crystal & system & functional & remark & E$_{vac}$ − E$_{CBM}$ [eV] \\
\hline
BiInSb2Te6 & sheet & PBEsol & doubtful & 4.64 \\
ThTe$_3$ (thorium tritelluride) & two-dimensional crystal & HSE06 & - & 4.57 \\
In$_2$TeSe & two-dimensional crystal & PBEsol & doubtful & 4.20 \\
SnO (tin(II) oxide) & two-dimensional crystal & LDA & - & 2.79 \\
GeBi$_2$STe$_3$ & two-dimensional crystal, +4.5% in-plane uniaxial strain perpendicular to the shortest lattice vector & LAK & doubtful & 5.05 \\
HfNBr (hafnium nitride bromide) & two-dimensional crystal & HSE06@PBE & - & 3.53 \\
CrCoCl$_6$ & two-dimensional crystal, uniaxial strain ε$_{xx}$ = +4%, x ∥ shortest lattice vector & LDA & - & 5.52 \\
MoWSe$_3$Te & two-dimensional crystal, -0.75% in-plane uniaxial strain perpendicular to the shortest lattice vector & r2SCAN & doubtful & 4.05 \\
Pt$_4$SnSe$_{10}$ & two-dimensional crystal, under an in-plane biaxial strain of +2% & PBE & - & 4.41 \\
MoWSe$_4$ & two-dimensional crystal, +2.4% in-plane uniaxial strain perpendicular to the shortest lattice vector & PBE & - & 3.65 \\
MoS$_2$ (moly disulfide) & two-dimensional crystal, under an in-plane biaxial strain of +1.5% & PBEsol & - & 4.43 \\
Pt$_2$Sn$_2$S$_4$Te$_3$Se & two-dimensional crystal & HSEsol & doubtful: the k-points may have missed a band edge, or a crossing of bands & 4.92 \\